First-principles data

Crystal & Space group & Case & Theory & Remark & Result \\
\hline
NiAs-type CuSn & P6_3/mmc & monocrystalline, zero surface specularity, mean over crystallographic orientations & r2SCAN+SOC + a Boltzmann size-effect model & not checked against measurements; its bulk resistivity comes from a calculation that missed its lab check & electrical resistivity at T = 295 K for a square cross-section interconnect line with 5 nm width 24.4 μΩ-cm; electrical resistivity at T = 295 K for a square cross-section interconnect line with 10 nm width 15.2 μΩ-cm; electrical resistivity at T = 295 K for a square cross-section interconnect line with 20 nm width 10.5 μΩ-cm; electrical resistivity at T = 295 K for a square cross-section interconnect line with 50 nm width 7.73 μΩ-cm \\
B2 CuBe & - & monocrystalline, zero surface specularity, mean over crystallographic orientations & PBEsol + a Boltzmann size-effect model & not checked against measurements; its bulk resistivity comes from a calculation that missed its lab check & electrical resistivity at T = 295 K for a square cross-section interconnect line with 5 nm width 16.5 μΩ-cm; electrical resistivity at T = 295 K for a square cross-section interconnect line with 10 nm width 10.2 μΩ-cm; electrical resistivity at T = 295 K for a square cross-section interconnect line with 20 nm width 6.98 μΩ-cm; electrical resistivity at T = 295 K for a square cross-section interconnect line with 50 nm width 5.09 μΩ-cm \\
L21 Ni2TaAl & - & single-crystalline, (110) top surface, I ∥ [1-10], specularity parameter p = 0 at all surfaces & RPBE + a Boltzmann size-effect model & not checked against measurements; its bulk resistivity comes from a calculation that missed its lab check; the lattice has imaginary phonons at 295 K in one or more functionals & electrical resistivity at T = 295 K for a square cross-section interconnect line with 5 nm width 87.7 μΩ-cm; electrical resistivity at T = 295 K for a square cross-section interconnect line with 10 nm width 74.0 μΩ-cm; electrical resistivity at T = 295 K for a square cross-section interconnect line with 20 nm width 67.7 μΩ-cm \\
D019 MoRh3 & P63/mmc & averaged over orientations, single crystal with fully diffuse surfaces & r2SCAN + a Boltzmann size-effect model & not checked against measurements; its bulk resistivity comes from a calculation that missed its lab check & electrical resistivity at T = 295 K for a square cross-section interconnect line with 5 nm width 39.7 μΩ-cm; electrical resistivity at T = 295 K for a square cross-section interconnect line with 10 nm width 29.7 μΩ-cm; electrical resistivity at T = 295 K for a square cross-section interconnect line with 20 nm width 24.6 μΩ-cm; electrical resistivity at T = 295 K for a square cross-section interconnect line with 50 nm width 21.6 μΩ-cm \\
Ca2MgPt2 & Immm & J ⟂ [11-1] within the (101) surface plane, single crystal, Fuchs-Sondheimer-type diffuse surfaces with p = 0 & r2SCAN + a Boltzmann size-effect model & not checked against measurements; its bulk resistivity comes from a calculation that missed its lab check & electrical resistivity at T = 295 K for a square cross-section interconnect line with 5 nm width 40.5 μΩ-cm; electrical resistivity at T = 295 K for a square cross-section interconnect line with 10 nm width 24.9 μΩ-cm; electrical resistivity at T = 295 K for a square cross-section interconnect line with 20 nm width 16.9 μΩ-cm \\
LiPt & P-6m2 & J ⟂ [-12-10] within the (10-10) surface plane, single crystal, Fuchs-Sondheimer-type diffuse surfaces with p = 0 & r2SCAN + a Boltzmann size-effect model & not checked against measurements; its bulk resistivity comes from a calculation that missed its lab check & electrical resistivity at T = 295 K for a square cross-section interconnect line with 5 nm width 106 μΩ-cm; electrical resistivity at T = 295 K for a square cross-section interconnect line with 10 nm width 57.7 μΩ-cm; electrical resistivity at T = 295 K for a square cross-section interconnect line with 20 nm width 33.7 μΩ-cm \\
Nb2B3 & Cmcm & J ⟂ [100] within the (011) surface plane, single crystal, Fuchs-Sondheimer-type diffuse surfaces with p = 0 & r2SCAN + a Boltzmann size-effect model & not checked against measurements; its bulk resistivity comes from a calculation that missed its lab check & electrical resistivity at T = 295 K for a square cross-section interconnect line with 5 nm width 46.4 μΩ-cm; electrical resistivity at T = 295 K for a square cross-section interconnect line with 10 nm width 31.2 μΩ-cm; electrical resistivity at T = 295 K for a square cross-section interconnect line with 20 nm width 23.5 μΩ-cm \\
Ta2Be & I4/mcm & monocrystalline, zero surface specularity, mean over crystallographic orientations & PBEsol + a Boltzmann size-effect model & not checked against measurements; its bulk resistivity comes from a calculation that missed its lab check & electrical resistivity at T = 295 K for a square cross-section interconnect line with 5 nm width 61.3 μΩ-cm; electrical resistivity at T = 295 K for a square cross-section interconnect line with 10 nm width 48.7 μΩ-cm; electrical resistivity at T = 295 K for a square cross-section interconnect line with 20 nm width 42.5 μΩ-cm; electrical resistivity at T = 295 K for a square cross-section interconnect line with 50 nm width 39.1 μΩ-cm \\
TiB & Pnma & single-crystalline, (010) top surface, I ∥ [001], specularity parameter p = 0 at all surfaces & r2SCAN + a Boltzmann size-effect model & not checked against measurements; its bulk resistivity comes from a calculation that missed its lab check & electrical resistivity at T = 295 K for a square cross-section interconnect line with 5 nm width 56.8 μΩ-cm; electrical resistivity at T = 295 K for a square cross-section interconnect line with 10 nm width 38.6 μΩ-cm; electrical resistivity at T = 295 K for a square cross-section interconnect line with 20 nm width 29.8 μΩ-cm \\
ZrIr & Cmcm & single-crystalline, (011) top surface, I ∥ [100], specularity parameter p = 0 at all surfaces & r2SCAN + a Boltzmann size-effect model & not checked against measurements; its bulk resistivity comes from a calculation that missed its lab check & electrical resistivity at T = 295 K for a square cross-section interconnect line with 5 nm width 14.3 μΩ-cm; electrical resistivity at T = 295 K for a square cross-section interconnect line with 10 nm width 11.1 μΩ-cm; electrical resistivity at T = 295 K for a square cross-section interconnect line with 20 nm width 9.33 μΩ-cm \\
CaCu5-type SrCu5 & P6/mmm & single-crystalline, (0001) top surface, I ∥ [11-20], specularity parameter p = 0 at all surfaces & r2SCAN + a Boltzmann size-effect model & not checked against measurements; its bulk resistivity comes from a calculation that missed its lab check & electrical resistivity at T = 295 K for a square cross-section interconnect line with 5 nm width 35.8 μΩ-cm; electrical resistivity at T = 295 K for a square cross-section interconnect line with 10 nm width 25.0 μΩ-cm; electrical resistivity at T = 295 K for a square cross-section interconnect line with 20 nm width 19.3 μΩ-cm \\
antifluorite Rh2P & - & J ⟂ [1-10] within the (110) surface plane, single crystal, Fuchs-Sondheimer-type diffuse surfaces with p = 0 & r2SCAN + a Boltzmann size-effect model & not checked against measurements; its bulk resistivity comes from a calculation that missed its lab check & electrical resistivity at T = 295 K for a square cross-section interconnect line with 5 nm width 22.8 μΩ-cm; electrical resistivity at T = 295 K for a square cross-section interconnect line with 10 nm width 13.4 μΩ-cm; electrical resistivity at T = 295 K for a square cross-section interconnect line with 20 nm width 8.52 μΩ-cm \\
TiSi2-type TiGe2 & - & (011) top surface, in-plane current perpendicular to [100], single crystal, fully diffuse surfaces, axes chosen so that a < b < c & r2SCAN + a Boltzmann size-effect model & not checked against measurements; its bulk resistivity comes from a calculation that missed its lab check & electrical resistivity at T = 295 K for a square cross-section interconnect line with 5 nm width 52.5 μΩ-cm; electrical resistivity at T = 295 K for a square cross-section interconnect line with 10 nm width 32.9 μΩ-cm; electrical resistivity at T = 295 K for a square cross-section interconnect line with 20 nm width 23.1 μΩ-cm \\
orthorhombic PdSi & - & J ⟂ [001] within the (110) surface plane, single crystal, Fuchs-Sondheimer-type diffuse surfaces with p = 0 & r2SCAN + a Boltzmann size-effect model & not checked against measurements; its bulk resistivity comes from a calculation that missed its lab check & electrical resistivity at T = 295 K for a square cross-section interconnect line with 5 nm width 35.6 μΩ-cm; electrical resistivity at T = 295 K for a square cross-section interconnect line with 10 nm width 24.0 μΩ-cm; electrical resistivity at T = 295 K for a square cross-section interconnect line with 20 nm width 18.4 μΩ-cm \\
Ta3AlC2 & P63/mmc & (0001) top surface, current in that plane and perpendicular to [11-20], single crystal with fully diffuse surfaces & r2SCAN + a Boltzmann size-effect model & not checked against measurements; its bulk resistivity comes from a calculation that missed its lab check & electrical resistivity at T = 295 K for a square cross-section interconnect line with 5 nm width 150 μΩ-cm; electrical resistivity at T = 295 K for a square cross-section interconnect line with 10 nm width 88.3 μΩ-cm; electrical resistivity at T = 295 K for a square cross-section interconnect line with 20 nm width 56.3 μΩ-cm \\
YPd2Si2 & I4/mmm & single-crystalline, (001) top surface, I ∥ [100], specularity parameter p = 0 at all surfaces & r2SCAN + a Boltzmann size-effect model & not checked against measurements; its bulk resistivity comes from a calculation that missed its lab check & electrical resistivity at T = 295 K for a square cross-section interconnect line with 5 nm width 55.6 μΩ-cm; electrical resistivity at T = 295 K for a square cross-section interconnect line with 10 nm width 37.8 μΩ-cm; electrical resistivity at T = 295 K for a square cross-section interconnect line with 20 nm width 28.8 μΩ-cm \\
Li & Fm-3m & monocrystalline, zero surface specularity, mean over crystallographic orientations & PBEsol + a Boltzmann size-effect model & not checked against measurements & electrical resistivity at T = 295 K for a square cross-section interconnect line with 5 nm width 29.0 μΩ-cm; electrical resistivity at T = 295 K for a square cross-section interconnect line with 10 nm width 19.2 μΩ-cm; electrical resistivity at T = 295 K for a square cross-section interconnect line with 20 nm width 14.3 μΩ-cm; electrical resistivity at T = 295 K for a square cross-section interconnect line with 50 nm width 11.4 μΩ-cm \\
V & Im-3m & monocrystalline, zero surface specularity, mean over crystallographic orientations & PBEsol + a Boltzmann size-effect model & not checked against measurements; the mean free path is too short for Boltzmann transport to be reliable & electrical resistivity at T = 295 K for a square cross-section interconnect line with 5 nm width 29.3 μΩ-cm; electrical resistivity at T = 295 K for a square cross-section interconnect line with 10 nm width 26.0 μΩ-cm; electrical resistivity at T = 295 K for a square cross-section interconnect line with 20 nm width 24.5 μΩ-cm; electrical resistivity at T = 295 K for a square cross-section interconnect line with 50 nm width 23.6 μΩ-cm \\
Rh2As & Fm-3m & single-crystalline, (110) top surface, I ∥ [1-10], specularity parameter p = 0 at all surfaces & r2SCAN + a Boltzmann size-effect model & not checked against measurements; its bulk resistivity comes from a calculation that missed its lab check & electrical resistivity at T = 295 K for a square cross-section interconnect line with 5 nm width 25.9 μΩ-cm; electrical resistivity at T = 295 K for a square cross-section interconnect line with 10 nm width 15.0 μΩ-cm; electrical resistivity at T = 295 K for a square cross-section interconnect line with 20 nm width 9.55 μΩ-cm \\
CaNi2Si2 & I4/mmm & (111) top surface, current in that plane and perpendicular to [1-10], single crystal with fully diffuse surfaces & r2SCAN + a Boltzmann size-effect model & not checked against measurements; its bulk resistivity comes from a calculation that missed its lab check & electrical resistivity at T = 295 K for a square cross-section interconnect line with 5 nm width 30.4 μΩ-cm; electrical resistivity at T = 295 K for a square cross-section interconnect line with 10 nm width 20.9 μΩ-cm; electrical resistivity at T = 295 K for a square cross-section interconnect line with 20 nm width 16.2 μΩ-cm \\
D022 Al3Nb & - & Al3Ti-type (D0_22) monocrystal with (111) top facet, current flow in the plane of that facet and normal to [1-10], zero surface specularity & r2SCAN + a Boltzmann size-effect model & not checked against measurements; its bulk resistivity comes from a calculation that missed its lab check & electrical resistivity at T = 295 K for a square cross-section interconnect line with 5 nm width 135 μΩ-cm; electrical resistivity at T = 295 K for a square cross-section interconnect line with 10 nm width 83.4 μΩ-cm; electrical resistivity at T = 295 K for a square cross-section interconnect line with 20 nm width 55.0 μΩ-cm \\
YNi2Si2 & I4/mmm & J ⟂ [1-11] within the (110) surface plane, single crystal, Fuchs-Sondheimer-type diffuse surfaces with p = 0 & r2SCAN + a Boltzmann size-effect model & not checked against measurements; its bulk resistivity comes from a calculation that missed its lab check & electrical resistivity at T = 295 K for a square cross-section interconnect line with 5 nm width 41.8 μΩ-cm; electrical resistivity at T = 295 K for a square cross-section interconnect line with 10 nm width 30.1 μΩ-cm; electrical resistivity at T = 295 K for a square cross-section interconnect line with 20 nm width 24.1 μΩ-cm \\
Cd3In & Pm-3m & single-crystalline, (111) top surface, I ∥ [10-1], specularity parameter p = 0 at all surfaces & PBEsol + a Boltzmann size-effect model & not checked against measurements; its bulk resistivity comes from a calculation that missed its lab check; the lattice has imaginary phonons at 295 K in one or more functionals & electrical resistivity at T = 295 K for a square cross-section interconnect line with 5 nm width 23.7 μΩ-cm; electrical resistivity at T = 295 K for a square cross-section interconnect line with 10 nm width 15.6 μΩ-cm; electrical resistivity at T = 295 K for a square cross-section interconnect line with 20 nm width 11.6 μΩ-cm \\
CaAg & Cmcm & single-crystalline, (010) top surface, I ∥ [100], specularity parameter p = 0 at all surfaces & r2SCAN + a Boltzmann size-effect model & not checked against measurements; its bulk resistivity comes from a calculation that missed its lab check & electrical resistivity at T = 295 K for a square cross-section interconnect line with 5 nm width 38.0 μΩ-cm; electrical resistivity at T = 295 K for a square cross-section interconnect line with 10 nm width 26.6 μΩ-cm; electrical resistivity at T = 295 K for a square cross-section interconnect line with 20 nm width 20.7 μΩ-cm \\